Simulation summary

DFT-PBEsol predicts that monoclinic Ir2PdNiSi3Ge (space group Pm) has a mean Si–neighbor distance (8 nearest neighbors) of 2.536 angstrom and a mean Ge–neighbor distance (8 nearest neighbors) of 2.560 angstrom.